According to B2GP-PLYP-D3(BJ)//ωB97X-D3(BJ), the gas-phase dissociative electron attachment e⁻ + WSCl4 → WCl4⁻ + S (remark: not checked against measurements) has a 0 K thermochemical threshold energy of 2.36 eV.
At the LAK on r²SCAN geometries level, an H on metal at interstitial H (charge -1) in indium zinc oxide (amorphous, 2 In per 1 Zn) (remark: such values missed their lab check, which had only other elements; a learned potential made the glass; some sites aren't minima in HSE06; most sites probably have a lower form) shows an absolute ²H quadrupole coupling constant C_Q, averaged over 8 sites of 0.056 MHz, a magnitude of the ²H NQCC C_Q, lowest of 8 sites of 0.035 MHz, a maximum magnitude of the ²H quadrupolar coupling constant C_Q over 8 sites of 0.087 MHz, a standard deviation (1σ) of the magnitude of the ²H quadrupolar coupling constant C_Q over 8 sites of 0.018 MHz, a size of the quadrupole coupling C_Q of ²H (mean over the 4 sites where it's bonded to 2 In) of 0.051 MHz and a size of the quadrupole coupling C_Q of ²H (mean over the 3 sites where it's bonded to 1 In and 1 Zn) of 0.063 MHz.
According to r²SCAN on r²SCAN+rVV10 geometries, a slab model of the orthorhombic Pca21 Hf0.5Zr0.5O2 (010) surface (free-standing, 6 cation layers) (polar along c, Hf and Zr ordered in alternate layers, after adsorption of 3 H2O on each face of the 27 Å² cell) (remark: not checked against measurements) has a formation energy relative to monoclinic P21/c bulk and gas-phase H2O at 0 K of -69.7 meV per cation and a relative energy of the parent bulk polymorph, referenced to bulk monoclinic P21/c of 54.6 meV per cation.
According to a collision-limit estimate on r²SCAN-D4//PBE0-D3(BJ), the gas-phase reaction TiCl4(NMe3) → TiCl4 + NMe3 (remark: not checked against measurements) has an upper-bound log10 k(p→∞) at 200 °C, with k in s⁻¹ of 11.9.
According to r²SCAN, aluminum-site tungsten (W_Al) in alpha-AlF3 (remark: the spin is unsure) has a no. of unpaired e⁻ (charge +3) of 0.0, a no. of unpaired e⁻ (charge +2) of 1, a no. of unpaired e⁻ (charge +1) of 2, a no. of unpaired e⁻ (charge 0) of 3, a no. of unpaired e⁻ (charge -1) of 2 and a no. of unpaired e⁻ (charge -2) of 3.
At the RPBE level, Sn solute atom at the [1-10]-axis Σ3 symmetric tilt CSL boundary on the (112) plane of bcc Mo (one segregated atom for every 0.73 nm² of boundary) (remark: the same calculation in r2SCAN missed its lab check) shows a ΔE_seg for the most stable segregation site, bulk Mo substitutional reference (negative = attractive) of -0.25 eV.
At the HSE06 on r²SCAN geometries level, a Ga atom (bonded to 4 O at 1.82 to 1.88 Å) in amorphous oxide with a metal composition of In:Ga:Zn = 1:3:6 (defect-free, melt-quenched sample 2) (remark: such values missed their lab check; a learned potential made the glass; the sign means little, as η is near 1) shows a ⁷¹Ga quadrupolar coupling constant C_Q of -12.6 MHz.
According to ωB97M-V//ωB97X-D3(BJ), gaseous RuO(N(CH3)2)F3 has a GS spin multiplicity of 1.
According to r²SCAN ΔSCF on r²SCAN+rVV10 geometries, a C atom (in C4H10Ga; bonded to 2 H, C and Ga; one of 2 alike) of reacted GaEt3 (split into C4H10FGa (with F from the slab, with no bond to the surface) and C2H5 (on Si)) on Si(100)-(2×1) with the dangling bond of every dimer atom saturated by one F (surface concentration Γ = 0.85 nm⁻²) (remark: not checked against measurements; other products may be lower) has a core-level C 1s binding-energy shift (relative to C bonded to 2 H, C and Ga in gaseous GaEt3) of 0.24 eV, an initial-state part of the C 1s shift (relative to C bonded to 2 H, C and Ga in gaseous GaEt3) of 1.47 eV and a final-state (screening) part of the C 1s shift (relative to C bonded to 2 H, C and Ga in gaseous GaEt3) of -1.23 eV.
At the DD-RSH-CAM level, H on P's site in zinc-blende BP (F-43m) shows a donor level (+/0) above E_v of 0.59 eV, a donor ionization energy (+/0) of 1.37 eV, an acceptor ionization energy (0/-) of 1.53 eV and an acceptor level (0/-) below E_c of 0.42 eV.
At the r²SCAN + harmonic transition-state theory level, fluorine diffusing interstitially in hexagonal Pd2 Si1 (P-62m) (along [001], the fastest diffusion direction) (remark: not checked against measurements) shows a log10 of the diffusion coefficient in m²/s at 100 °C of -24.7, a log10 of the diffusion coefficient in m²/s at 400 °C of -16.5, a log10 of the diffusion coefficient in m²/s at 800 °C of -12.7, an effective activation energy of diffusivity, −k_B d(ln D)/d(1/T), at 400 °C of 1.36 eV and a base-10 logarithm of the Arrhenius prefactor for diffusion in m²/s at 400 °C of -6.3.
At the r²SCAN level, a free-standing [110] NW (diameter 0.55 nm) of tetragonal Mo2 N1 (I41/amd) (12 atoms/cell, cell formula Mo8N4, 300 K, I ∥ wire axis) (remark: not checked against measurements; partly reconstructed from the ideal cut; magnetic here, unlike the bulk, perhaps spuriously; functionals differ widely on its moments; its moments gain little, and may vanish with more k-points; gapped, so only thermal carriers conduct and the value is very unsure) shows a ballistic conductance of 0.126 G₀, an area-specific ballistic conductance G_bal/A of 0.0410 ×10¹⁵ S/m², a ballistic G/A as a fraction of the bulk value of 0.0454 and a relative conductivity σ/σ_bulk (constant-τ approximation, same τ for both) of 0.0119.